[HSE (32% exact exchange)] Al12Ga33In3N48 containing carbon as an impurity: energy over the unstrained binaries = 34 meV per cation
[HSE (32% exact exchange)] Al42In6N48 containing carbon as an impurity: energy over the unstrained binaries = 69 meV per cation